DFT results

With PBEsol+U, we obtain for CaCrP₂O₇ (space group P-1, #2) (remark: without LO-TO splitting) a highest Γ-point phonon frequency of 1145 cm-1.

With G0W0@r2SCAN, we obtain for cristobalite-like germanium diselenide (space group I-42d, #122) a calculated E_g,dir − E_g (G0W0, no excitonic effects) of 0.23 eV.

With r²SCAN, we obtain for the (021) surface of Li4Mg4Pt2Au2In3Al (space group Cmm2) a γ_surf of 0.91 J/m^2.

Calculations on Pd₆PH₃ (space group P4mm, #99) with r²SCAN yield a cell volume per atom of 11.3 Å3/atom.